Computed values

We ran HSE06 on Ca₂Ni (001) in Cmcm, #63 (7.9 Å thick) (remark: doubtful: it includes the strain energy of another functional's geometry) and found that its surface energy is 0.6 J/m².

When ordered Cd₀.₇₅Hg₀.₂₅O in Pmn2₁, #31 is calculated with r2SCAN+D3(BJ)-ATM, the volume is 16 Å³ per atom.

We ran HSE06 on IrCo2Pt in R-3m and found that its density of states within about 0.2 eV of the Fermi level is 0.458 states/eV per atom, its spin polarisation near the Fermi level is -4.32 % and its largest spin moment on one atom is 2.130 μB.

When Lu₂Sc₂Cu₄O₄SeS₃ in I4mm, #107 is calculated with r2SCAN, the density is 6.696 g/cm³, the mean distance to the nearest neighbour is 2.249 Å, the lattice constant a is 5.250 Å, the lattice constant c is 16.79 Å, the mean distance from Se to its 4 nearest neighbours is 2.528 Å and the mean distance from S to its 4 nearest neighbours is 2.382 Å.

When antimony triselenide (010) in P2₁/m, #11 (8.0 Å thick) is calculated with HISS (remark: doubtful: it includes the strain energy of another functional's geometry), the surface energy is 0.0 J/m².

We ran vdW-DF3-opt2 on the (001) surface of ZrPtGa2 in Pnma (9.8 Å film) and found that its work function is 4.2 eV.

When In2AsPS2 in Pm is calculated with sX-LDA, the theoretical band gap is 0.0 eV.

We ran LDA on a neutral Sn interstitial in TiSnPt2Se8 in C2/m (24-atom cell) and found that its density of states within about 0.4 eV of the Fermi level is 0.292 states/eV per atom.

We ran r2SCAN on the As_Sn defect in Ti₂SnN in P6₃/mmc, #194 (1-in-8 replacement) and found that its lattice constant a is 3.155 Å, its lattice constant c is 13.26 Å, its mean distance from the doped site to its 12 nearest neighbours is 3.003 Å and its change in volume per atom is -1.248 %.

We ran PBEsol on the Cu_Zn defect (site 1 of 3) in MgZnSSe in Cm, #8 (1-in-9 replacement) and found that its net spin moment of the cell is 0.998 μB and its largest spin moment on one atom is 0.283 μB.

When InCu₃O₂ in Cmce, #64 is calculated with r2SCAN+rVV10, the volume is 16 Å³ per atom.

We ran HSE06 on the Zn_Ga defect in CoGaSn in F4̄3m, #216 (1-in-8 replacement) and found that its substitution energy is 0.5 eV.

When the P_S defect in LiTlSSe in C2, #5 (1-in-10 replacement) is calculated with r2SCAN, the theoretical widest gap near the Fermi level is 0.743 eV and the theoretical gap between filled and empty levels is 0.743 eV.

When the B_C defect in MgZr₃C₂ in P6₃/mmc, #194 (1-in-12 replacement) is calculated with r2SCAN, the density of states within about 0.4 eV of the Fermi level is 0.533 states/eV per atom.

When Ti₄Fe₃RuAl₈ in P4̄3m, #215 is calculated with PBEsol, the volume is 14 Å³ per atom.

We ran PBEsol on ordered Ta₀.₅Nb₀.₅W (110) in Fm3̄m, #225 (4.5 Å thick) and found that its work function is 4.6 eV.

We ran HSE06+D3(BJ) on a sheet of GdSI in Pmmn, #59 (number of layers: 2) and found that its theoretical band gap is 3.4 eV.

We ran LAK on the V_Ge× defect (site 1 of 2) in Ge₂HfTiO₆ in R3m, #160 (40-site supercell, all Δμ = 0 relative to the elemental phases) (remark: doubtful: it includes the strain energy of another functional's geometry) and found that its formation energy is 2.8 eV.

When the Au_V× defect in Ti₅VAu₂ in P4̄m2, #115 (32-site supercell, all Δμ = 0 relative to the elemental phases) is calculated with vdW-DF3-opt1, the formation energy is -0.3 eV.

When a neutral H interstitial in Hf4ZrC5 in I4/mmm (50-atom cell) is calculated with PBEsol, the density of states within about 0.4 eV of the Fermi level is 0.139 states/eV per atom.

We ran LDA on Ga substituting for Pb (site 2 of 3) in Pb3Sn2HgTe6 in Pm (1 in 6) and found that its density of states within about 0.4 eV of the Fermi level is 0.332 states/eV per atom.

When Li₄SnPbI₈ in P1̄, #2 is calculated with HSE06, the theoretical band gap is 2.7 eV.

When FeCo₂Al₃ (110) in P4/mmm, #123 (4.0 Å thick) is calculated with PBEsol, the theoretical band gap is 0.0 eV.

We ran optPBE-vdW on Sn substituting for Al (next to 4 As) in InAl3As3Sb in Pm (1 in 12) (remark: doubtful: it includes the strain energy of another functional's geometry) and found that its substitution energy is 1.6 eV.